Calculated properties

BaCuAs in I4<sub>1</sub>md, (100) surface plane, 8.8 Å thick film by DFT (r2SCAN) -> avg. NN distance r<sub>NN</sub> 2.658 angstrom, extent of the slab's atomic coordinates along the surface normal 7.343 angstrom, shortest interatomic distance 2.256 angstrom
BaPdSn in P213, (001) surface, 7.1 Å film by DFT (PBEsol) -> avg. NN distance r<sub>NN</sub> 2.706 angstrom, extent of the slab's atomic coordinates along the surface normal 5.495 angstrom, shortest interatomic distance 2.576 angstrom
Zr<sub>6</sub>PdTe<sub>2</sub> in P-62m, (10-10) surface plane, 20.0 Å thick film by DFT (r2SCAN) -> avg. NN distance r<sub>NN</sub> 2.851 angstrom, extent of the slab's atomic coordinates along the surface normal 18.30 angstrom, shortest interatomic distance 2.639 angstrom
PdAu<sub>3</sub>Sn<sub>6</sub> in P3m1, (11-20) surface plane, 6.8 Å thick film by DFT (r2SCAN) -> avg. NN distance r<sub>NN</sub> 2.727 angstrom, extent of the slab's atomic coordinates along the surface normal 5.108 angstrom, shortest interatomic distance 2.618 angstrom